monoclinic Cu2S3SeSnZn (space group No. 9), +3% equibiaxial strain in (001), other strain components zero by GGA-PBEsol -> density of states within about 0.4 eV of the Fermi energy 0.343 states/eV per atom, elastic strain energy 16.39 meV atom⁻¹, mean biaxial stress (tension positive) 4.157 GPa
tetragonal Ag3Al3Co2 (space group No. 123), at p = 2.5 GPa by HSEsol -> net magnetic moment μ 0.34 μ_B/atom
hexagonal AuNaS (space group No. 194) by HSE06 -> calculated band-gap energy 0.00 eV
tetragonal CaGe2Mg2 (space group No. 139) by GGA-PBEsol -> bulk modulus K 52 GPa
orthorhombic Cu3Fe (space group No. 63) by SCAN+rVV10 (remark: doubtful: it includes the strain energy of another functional's geometry) -> enthalpy of formation 0.14 eV/atom
orthorhombic Ba5Mg (space group No. 65) by GGA-PBEsol -> speed of sound (shear waves, polycrystal) 1.345 km s⁻¹, elastic-constant Debye temperature TD 120.0 K
Au2InBi (space group P4/mmm), -2.25% uniaxial strain along [100] by PET-MAD-S 1.6 (machine-learned potential) -> atomic volume 24.3 Å3/atom
orthorhombic Al2LaO6Sc (space group No. 44), biaxial ε∥ = -0.8%, (001) plane by r²SCAN -> harmonic mean of the directional hole effective masses 1.088 m₀, elastic strain energy 1.844 meV atom⁻¹, mean biaxial stress (tension positive) -3.322 GPa